First-principles data

Cu3HfS4 in No. 38
functional: r2SCAN
N(EF): 0.50 per eV per atom

NbMoB in No. 63
functional: r2SCAN
N(EF): 0.38 per eV per atom

Hf5Ge2Sb2 in No. 64
functional: r2SCAN
N(EF): 0.37 per eV per atom

ScZn11Ga in No. 12
functional: r2SCAN
N(EF): 0.23 per eV per atom

NbGa2Al in No. 119
functional: r2SCAN
N(EF): 0.12 per eV per atom

HfIrPdZn in No. 119
functional: r2SCAN
N(EF): 0.27 per eV per atom

EuCuSn2 in Cmcm
functional: r2SCAN
N(EF): 0.46 per eV per atom

Mg4PdIn2 in No. 65
functional: r2SCAN
N(EF): 0.28 per eV per atom

Sr2Ir2O7 in No. 74
functional: r2SCAN
N(EF): 0.40 per eV per atom

Ag5Au6Ge in Immm
functional: r2SCAN
N(EF): 0.30 per eV per atom

Ba4Bi3InO12 in No. 229
functional: r2SCAN
N(EF): 0.084 per eV per atom

MnCrBr6 in No. 12
functional: r²SCAN+U+rVV10
N(EF): 0.51 per eV per atom

KCl2F8 in I422
functional: r2SCAN
N(EF): 1.01 per eV per atom

Ca6Au2P in No. 14
functional: r2SCAN
N(EF): 0.43 per eV per atom

HfNi4Ag in No. 216
functional: r2SCAN
N(EF): 0.62 per eV per atom

Hf3ZrN in No. 71
functional: r2SCAN
N(EF): 0.89 per eV per atom